[r2SCAN+rVV10] monoclinic AuBrCl (P21/c): NN Au–Cl separation = 2.41 Å, NN Au–Br separation = 2.53 Å
[r²SCAN] trigonal F6IrNi (P-31c): NN Ir–F separation = 1.95 Å, NN Ni–F separation = 1.99 Å